1. Si13C (Imm2): hybrid DFT (HSE06) energy of formation 0.10 eV per atom
2. Ba3 Ca1 Fe2 O12 Sr2 (P4̄): DFT (PBEsol) energy of formation -2.14 eV per atom
3. Y6RuSb2 (P-62m): HSE12s calculated band gap 0.00 eV
4. (001)-oriented Au2 Y1 surface (I4/mmm), film 8.9 angstroms in thickness: DFT-LDA (remark: doubtful: it includes the strain energy of another functional's geometry) surface energy 1.63 J/m²
5. Sn1 Zr2 (Pnma): DFT (r2SCAN) energy of formation -0.54 eV per atom
6. La6In2Al (P-62m), (10-10) surface, 14.6 Å film: DFT-LDA density of states within about 0.2 eV of the Fermi level 1.485 states/eV per atom
7. Sc2PdAu (P4/mmm), (110) surface, 4.7 Å film: r²SCAN+SOC density of states within about 0.2 eV of the Fermi level 0.820 states/eV per atom
8. Hg1 K2 Te2 (C2/m): r²SCAN+D3(BJ)-ATM (remark: doubtful: it relaxed to a cell whose proportions differ from the given one's by over 8%) volume 42.3 Å³ per atom
9. Ni2 U1 (P6₃/mmc): DFT (r2SCAN) density of states within about 0.4 eV of the Fermi level 1.386 states/eV per atom, spin polarisation near the Fermi level 29.37 %, largest spin moment on one atom 1.394 μB
10. hexagonal Sb2Te (P-3m1), Ca substituting for Sb (site 1 of 3), 1 in 24: r²SCAN+D3(BJ) density of states within about 0.4 eV of the Fermi level 0.200 states/eV per atom
11. (110)-oriented In1 Pd2 Zr3 surface (P4/mmm), film 6.6 angstroms in thickness: hybrid DFT (HSE06) (remark: doubtful: it includes the strain energy of another functional's geometry) surface energy 1.38 J/m²
12. (100)-oriented Cd2 Hg2 Se5 Zn1 surface (I4̄m2), film 4.2 angstroms in thickness: DFT (PBEsol) surface energy 0.24 J/m²